Simulation summary

| formula | space group | theory | remark | calculated band gap [eV] |
|---|---|---|---|---|
| YInRu2O7 | Imma | hybrid DFT (HSE06) | not the ground state; doubtful | 0.91 |